{"compound": "rubidium actinium bismuth sulfide (Rb3Ac2BiS6)", "space_group": "C2/m, #12", "system": "Bi-site Pb", "method": "HSE06", "(0/+) level relative to the valence band maximum [eV]": 0.74, "(0/+) level's depth below the conduction band minimum [eV]": 3.02, "(-/0) level relative to the valence band maximum [eV]": 0.74, "(-/0) level's depth below the conduction band minimum [eV]": 3.02}
{"compound": "magnesium mercury cadmium selenide (MgHgCd2Se4)", "space_group": "I-42m, #121", "system": "(110) face, terminated by MgHgSe2 over Cd2Se2 and, on the other side, terminated by Cd2Se2 over MgHgSe2", "method": "r2SCAN+rVV10", "average surface formation energy [J/m^2]": 0.47, "average tensile surface stress (τ11 + τ22)/2 [N/m]": 0.3}
{"compound": "zirconium ruthenium arsenide (ZrRuAs)", "space_group": "P-62m, #189", "method": "r2SCAN", "nearest-neighbour bond length d(Ru–As) [Å]": 2.54, "nearest-neighbour bond length d(Zr–As) [Å]": 2.76}
{"compound": "BaGa2Si2O8", "space_group": "C2/c, #15", "system": "H interstitial, in the growth that favours it most", "method": "r2SCAN with HSE06 band edges", "remark": "further charges may be stable", "E_f(q = +1, EF = E_VBM) [eV]": -2.25, "E_f(q = -1, EF = E_VBM) [eV]": 6.49}
{"compound": "BiRuO4", "space_group": "C2/c", "system": "(301) surface, ending in BiRuO4 over BiRuO4, from the bulk band edges", "method": "r2SCAN", "ionisation energy [eV]": 6.04}
{"compound": "SiP", "space_group": "C2/m, #12", "method": "r2SCAN+rVV10", "energy cost of exfoliation per unit area (ΔE_exf) [meV/Å²]": 16.2, "E_exf [meV/atom]": 49, "monolayer ionization potential [eV]": 6.06, "monolayer electron affinity [eV]": 3.92}
{"compound": "barium selenide (BaSe3)", "space_group": "P-42_1m, #113", "system": "Se-site I, site 4e at 0.19 0.69 0.48", "method": "r2SCAN+rVV10 with HSE06 band edges", "number of singly occupied orbitals in the +1 charge state": 0.00, "number of singly occupied orbitals in the 0 charge state": 1, "number of singly occupied orbitals in the -1 charge state": 0.00}
{"compound": "molybdenum carbide (Mo2C)", "space_group": "Pbcn, #60", "system": "dilute Cr impurity", "method": "r2SCAN", "remark": "it replaces Mo; with a chemical potential of -0.08 eV for the replaced atom", "impurity solution energy relative to its pure element [eV]": 0.32}